First-principles data

1. In₃GaS₆ (space group R3): HSE06 formation energy -0.63 eV/atom
2. Au2Si (space group Cmcm): TM (remark: doubtful: it relaxed to a cell whose proportions differ from the given one's by over 8%) formation energy 0.10 eV/atom
3. Zr₄MoAl₃ (space group I4/mmm): OFR2 volume 18.8 Å³/atom
4. MgZnGa (space group I4mm): HSE06 (remark: doubtful: the k-mesh, or the interpolation on it, may be too coarse) density of states within about 0.2 eV of the Fermi level 0.321 states/eV per atom, mean Fermi velocity 12.97 10⁵ m/s
5. In₂Ga₃As₄P (space group I4̄m2): PET-MAD-S 1.6 (machine-learned potential) volume 24.5 Å³/atom
6. Co₂AlSi (space group Fm3̄m), (110)-plane biaxial strain: +1.6%, cell clamped out of plane: LDA density of states within about 0.2 eV of the Fermi level 0.580 states/eV per atom, mean Fermi velocity 3.492 10⁵ m/s, spin polarisation near the Fermi level 3.52 %, largest spin moment on one atom 0.484 μB, energy relative to the unstrained cell 8.594 meV/atom, mean in-plane stress, positive in tension 8.000 GPa
7. SnZn₄S₅ (space group Imm2): HSE06 density 4.055 g/cm³, mean distance to the nearest neighbour 2.386 Å, lattice constant a 3.867 Å, lattice constant b 20.78 Å, lattice constant c 5.509 Å, mean distance from the S site to its first shell of neighbours 2.402 Å
8. KNaYScTe₄ (space group P2/m): HSE06 density 4.489 g/cm³, mean distance to the nearest neighbour 3.100 Å, lattice constant a 7.555 Å, lattice constant b 4.364 Å, lattice constant c 8.317 Å, β of the conventional cell 107.7 °
9. MgTaRh₂ (space group P4/mmm), in the unit cell of MgWRh₂: PBEsol resistivity times mean free path, ρλ (in the basal plane) 6.588 10⁻¹⁶ Ω m², resistivity times mean free path, ρλ (along c) 6.128 10⁻¹⁶ Ω m²
10. CaAu₂F₈ (space group C2/m): rVV10 (remark: doubtful) mean electron effective mass 1.74 m_e
11. BaAl₂S₄ (space group I422): rSCAN (remark: doubtful: it includes the strain energy of another functional's geometry) formation energy -1.74 eV/atom
12. MnZnS₂ (space group P4̄m2), in the unit cell of MnZnSe₂: HSE06 net magnetic moment 0.00 μB/atom
13. HgAsOSe (space group C2): PBEsol formation energy -0.46 eV/atom
14. RbK₃Na₂Sb₂ (space group P3m1): LDA hole mass (harmonic mean over directions) 0.664 m_e
15. LaAuAl (space group P-62m), on the lattice of LaNiAl: r2SCAN resistivity from phonons at 300 K (in the basal plane) 48.18 μΩ cm, resistivity from phonons at 300 K (along c) 19.93 μΩ cm, electron-phonon coupling constant λ 0.165, electrons' mean free path at 300 K 14.61 nm
16. LuRuIn₅ (space group P4/mmm): HSE06 density of states within about 0.2 eV of the Fermi level 0.306 states/eV per atom, shear modulus (Hill average) 42.41 GPa, Young's modulus (Hill average) 108.3 GPa, elastic constant C11 148.3 GPa, elastic constant C12 35.85 GPa, elastic constant C13 58.96 GPa
17. Cu₂Ge₄Sb₅As (space group Cm): optB88-vdW density of states within about 0.4 eV of the Fermi level 0.184 states/eV per atom
18. Sc₂PN (space group R3̄m): PBEsol resistivity times mean free path, ρλ (in the basal plane) 19.05 10⁻¹⁶ Ω m², resistivity times mean free path, ρλ (along c) 39.66 10⁻¹⁶ Ω m²
19. ScTaN₂O (space group Pmc2₁): HSE06 calculated band gap 2.46 eV
20. Mo₂CuAl (space group P4/mmm): HSE03 lowest optical phonon at the zone centre (negative if imaginary) 142.6 cm⁻¹
21. Sn₂Mg₂S₃Se (space group Pmm2): r2SCAN (remark: without LO-TO splitting) highest zone-center phonon frequency 338 cm-1
22. MgRh₅ (space group P6̄2m), ε_biax = +2% in the (0001) plane: r²SCAN+D3(BJ) density of states within about 0.2 eV of the Fermi level 1.115 states/eV per atom, energy relative to the unstrained cell 13.49 meV/atom, mean in-plane stress, positive in tension 7.460 GPa
23. Na₂HgS₂ (space group I4/mmm): PET-OMAD-S (machine-learned potential) (remark: without LO-TO splitting) highest zone-center phonon frequency 374 cm-1
24. ScRhIr₂ (space group P4/mmm): optB88-vdW bulk modulus 228 GPa
25. CuSn3O4 (space group Amm2): r2SCAN density of states within about 0.2 eV of the Fermi level 0.240 states/eV per atom
26. CsInBr₂ (space group R3̄m): mBEEF volume 44.3 Å³/atom
27. Ba6Sr2MgCa3 (space group Imm2), +1.5% uniaxial strain along [100]: PET-MAD-S 1.6 (machine-learned potential) lowest optical phonon at the zone centre (negative if imaginary) 19.70 cm⁻¹
28. WOF₃ (space group Cmcm): HSE06 density of states within about 0.4 eV of the Fermi level 0.414 states/eV per atom
29. CsSrGaCl6 (space group P312): r2SCAN volume 35.3 Å³/atom
30. AgNaSn₂Cl₆ (space group R3): r²SCAN+D3(BJ) (remark: doubtful: it includes the strain energy of another functional's geometry) formation energy -1.23 eV/atom
31. RbCdYF₆ (space group P312): PBEsol (remark: without LO-TO splitting) highest zone-center phonon frequency 445 cm-1
32. CdCu2ZnO4 (space group P-42m): HSE06 bulk modulus 117 GPa